At the r²SCAN level, a (110)-oriented tetragonal PtCu₃Be₄ surface (I4/mmm, #139) shows an E_surf of 2.02 J/m2.
According to r²SCAN, a (021)-oriented orthorhombic Cu₃TeS₂ surface (Imm2, #44) has an E_surf of 0.45 J/m2.